Simulation summary

According to PBE, GeSiO4 (space group Cmmm) (+3% biaxial strain in the (001) plane, other dimensions held) has an E_strained − E_unstrained of 20.15 meV atom⁻¹ and an average in-plane stress (tensile positive) of 10.85 GPa.

According to PET-OMat-S (machine-learned potential), monoclinic Hf3ZrC2N2 (space group C2/m, #12) (biaxially strained by +2.4% in the (001) plane) has an E_strained − E_unstrained of 21.46 meV atom⁻¹ and an average in-plane stress (tensile positive) of 11.28 GPa.

According to optB88-vdW, trigonal Re2Se3Te (space group P3m1, #156) has a mean atomic volume of 22.7 Å³/atom.

At the PBEsol level, SrH2 (space group Fm-3m) (remark: without LO-TO splitting) shows a highest optical phonon frequency at Γ of 857 cm^-1.

According to PBE, trigonal TiTaNbN3 (space group P3m1, #156) (P = 10 GPa) has a density of states within about 0.2 eV of the Fermi energy of 0.401 states/eV per atom.

At the vdW-DF level, tetragonal Sr2ZrRuO6 (space group I4/m, #87) shows a density of states within about 0.2 eV of the Fermi energy of 0.312 states/eV per atom, a near-EF spin polarization of -99.37 % and a largest on-site spin moment of 1.353 Bohr magnetons.

According to HSE06, orthorhombic Hf3ZrO8 (space group C222, #21) has a calculated bandgap of 5.92 eV.

At the PBEsol level, KSrCO3F (space group P-6m2) (+0.75% uniaxial strain along [0001]) shows an electron effective mass of 0.61 m0.

At the rev-vdW-DF2 level, trigonal Sc2Ge2Te5 (space group P-3m1, #164) shows an electron effective mass of 0.50 m0.

At the PBE level, monoclinic Fe3CoB4 (space group Pm, #6) (+1.5% strain applied along the [010] axis) shows a magnetization M of 0.42 μ_B/atom.

According to LDA, monoclinic Co3PdSi8 (space group C2/m, #12) has a density of states within about 0.4 eV of the Fermi energy of 0.287 states/eV per atom.

At the r2SCAN+D3(BJ) level, monoclinic WMoS4 (space group Cm, #8) ((100) in-plane biaxial strain of -3.6%, no out-of-plane cell relaxation) shows an average distance from each atom to its closest neighbor of 2.376 Å, a shortest Mo nearest-neighbour distance of 2.373 Å and a longest Mo bond length in the first coordination shell of 2.382 Å.

At the r2SCAN+rVV10 level, trigonal TaWSe4 (space group P-3m1, #164) (biaxially strained by +1% in the (0001) plane) shows a density of states within about 0.4 eV of the Fermi energy of 0.341 states/eV per atom.

At the PET-OMAD-S (machine-learned potential) level, monoclinic RhPt2Te6 (space group C2/m, #12) shows a mean atomic volume of 24.1 Å³/atom.

According to r2SCAN, tetragonal LuCoGa5 (space group P4/mmm, #123) (uniaxial strain ∥ [001]: -3%, transverse dimensions constant) has a density of states within about 0.2 eV of the Fermi energy of 0.254 states/eV per atom, an E_strained − E_unstrained of 9.367 meV atom⁻¹ and a uniaxial tensile stress (negative in compression) of -6.359 GPa.

At the PBEsol level, ZrMoC (space group P31m) shows a mean atomic volume of 14.0 Å³/atom.

At the PBE level, zinc-blende InP shows a calculated min. direct gap of 0.689 eV. Experiment gives it a band gap of 1.35 eV (cubic (-43m)).

At the SevenNet-0 (machine-learned potential) level, orthorhombic RuAgCuIn (space group Pmmm, #47) shows a lowest zone-center optical phonon frequency (negative if imaginary) of 99.44 cm^-1.

At the PBE level, orthorhombic SrPbHf2O6 (space group Pmm2, #25) ((001) in-plane biaxial strain of +3%, no out-of-plane cell relaxation) (remark: doubtful) shows an E_strained − E_unstrained of 25.59 meV atom⁻¹.

At the PBEsol level, monoclinic GaAlB2N4 (space group Cm, #8) (+3% strain applied along the [001] axis) shows a lattice parameter along the a axis of 10.54 Å, a length of lattice vector b of 2.810 Å, a lattice parameter c of 5.165 Å, a density of 4.308 g/cc, an average distance from each atom to its closest neighbor of 1.670 Å and a shortest B nearest-neighbour distance of 1.534 Å.

According to PBE+D3(BJ), InGaO3 (space group R-3) (-1.6% biaxial strain in the (0001) plane) has a calculated min. direct gap of 1.962 eV. Experimentally, unstrained InGaO3 (β-Ga2O3 type, C2/m) has a band gap of 3.3 eV (approximate).

According to PBE, an atomically thin sheet of SnGeRhVTe6 (+1.2% in-plane biaxial strain) (remark: doubtful) has an ionization potential of 4.91 eV.

At the PET-OMat-S+D3(BJ) (machine-learned potential) level, tetragonal TiRuIrAl (space group P4mm, #99) (P = 9 GPa) shows a mean atomic volume of 13.3 Å³/atom.

According to EAM (force field), FePdNi6 (space group P4/mmm) has a C44 of 103.2 GPa, a Poisson's ratio from the Hill-averaged bulk and shear moduli of 0.317, a longitudinal wave speed cL in a polycrystal of 5.167 km s⁻¹, an isotropic aggregate VS of 2.676 km s⁻¹ and an elastic-constant Debye temperature TD of 394.6 K.

At the PBEsol level, a sheet of NbW2S5Se (+3% uniaxial strain along a shortest lattice vector) shows a density of states within about 0.2 eV of the Fermi energy of 0.328 states/eV per atom.

According to PET-OMat-S (machine-learned potential), In5P3As2 (space group R3m) has a mean atomic volume of 27.7 Å³/atom.

According to r2SCAN, cubic CdAl2Se4 (space group Fd-3m, #227) (with the lattice vectors of CdCr2Se4) has a G_VRH of 29.24 GPa, an E_VRH of 77.80 GPa, a C11 of 95.06 GPa, a C12 of 67.05 GPa and a C44 of 47.64 GPa.

At the LDA level, hexagonal SrLa (space group P-6m2, #187) shows a mean atomic volume of 39.1 Å³/atom.

According to MACE-MPA-0 (machine-learned potential), orthorhombic KLaHf2O6 (space group Amm2, #38) (initial space group Amm2) has a lowest zone-center optical phonon frequency (negative if imaginary) of -30.76 cm^-1.

According to LDA, BaSi6 (space group Cmcm) has an E_form of -0.16 eV per atom.

At the SevenNet-0 (machine-learned potential) level, tetragonal Ca2HfZrO6 (space group P4/mmm, #123) shows an E_form of -3.19 eV per atom.

At the MACE-MPA-0+D3(BJ) (machine-learned potential) level, monoclinic Ta3VO10 (space group Pm, #6) (remark: without LO-TO splitting) shows a highest optical phonon frequency at Γ of 916 cm^-1.